La2TaN3O in Immm by HSE06 (remark: doubtful) → average electron effective mass 0.29 m₀
Fr2NaLi3P2 in Pm by PBEsol → average electron effective mass 0.15 m₀
S6Sn2Zr in P-31m, #162, two-dimensional structure, 2 ML by HISS+SOC → average electron effective mass 0.40 m₀
AlAuSSe in Cm, #8 by LDA (remark: doubtful) → average electron effective mass 0.29 m₀